| Crystal | Space group | System | Functional | Result |
|---|---|---|---|---|
| TaSi3C4 | P3m1 | +1.6% uniaxial strain along [11-20] | PET-OMat-S (machine-learned potential) | strain energy 3.345 meV per atom; stress along the uniaxial loading direction (positive for tension) 5.766 GPa |
| trigonal ordered Mg0.5Zn0.5O | #156 | (0001)-plane biaxial strain: -3.6%, cell clamped out of plane | rigid-ion Morse (force field) | strain energy 32.83 meV per atom; mean in-plane stress σ_∥ (positive = tensile) -13.31 GPa |